Simulation summary

When N on O's site in alpha-quartz GeO2 [P3121] (net spin 1 μB at charge +2 and 2 μB at charge +1, in a metastable form at charge +1) is calculated with HISS (remark: it has rearranged away from the named sites; the same atoms are lower as another defect; this method missed its lab check), the trap level Et − Ev (+1/+2) is 3.32 eV and the trap depth Ec − Et (+1/+2) is 3.59 eV. When an In atom (with a share of the trapped electrons; neighbours O at 2.15, 2.23, 2.29 and 2.31 Å; nearest metal Zn at 2.72 Å; 1.51 Å from the defect) at an O vacancy (charge 0; the missing O was bonded to 2 In and 2 Zn; nearest metals In at 1.5 Å, Zn at 1.8 Å, Zn at 2.2 Å, Ga at 3.0 Å and In at 3.1 Å) in amorphous In-Ga-Zn oxide (In:Ga:Zn = 1:1:4) is calculated with r²SCAN (remark: such values missed their lab check, which had only other elements; a learned potential made the glass), the ¹¹⁵In nuclear quadrupole coupling constant (C_Q) is -239 MHz and the electric-field-gradient (EFG) asymmetry η is 0.60. We ran RPBE on r2SCAN+rVV10 geometries on the short-circuited TiN(111)/Pca2_1-HfO2(001)/TiN(111) heterostructure with each electrode terminated by its Ti plane (8 cation planes thick, rock-salt TiN strained to fit the film, abrupt single-domain model, polarization counted from cubic fluorite, with 1/2 O removed and 1/2 N added for each outermost cation at its top interface, at the bottom electrode) (remark: the same calculation in r2SCAN+rVV10 missed its lab check; a band edge is near the Fermi level in r2SCAN+rVV10, so carriers may spill into the film; electrons in the film probably pin an interface's barrier; includes any change in the interface's bonding) and found that its ΔΦB for electrons (P away from electrode − P toward electrode) is -0.24 eV. When anatase TiO2 (I41/amd) with Hf at 1.56% of the Ti positions and a dopant density of 4.6 × 10²⁰ /cm³ (periodic array of neutral dopants, at the undoped r2SCAN lattice, no spin-orbit coupling) is calculated with LAK on r2SCAN geometries (remark: not checked against measurements), the number of free charge carriers in the host bands per impurity atom is 0.00.